* the reaction IrF6* + Si* → IrF5* + SiF* on Ir(100): harmonic transition-state theory on rev-vdW-DF2 (remark: this method missed its lab check on barriers; the path may rise further; only an estimate, as no saddle converged) log10 of the forward reaction rate per site in s⁻¹ at unit coverages and 200 °C 11.1, log10 of the forward reaction rate per site in s⁻¹ at unit coverages and 300 °C 11.3, log10 of the forward reaction rate per site in s⁻¹ at unit coverages and 400 °C 11.5, base-10 logarithm of the per-site reverse rate constant in s⁻¹ at 300 °C and unit coverages -16.1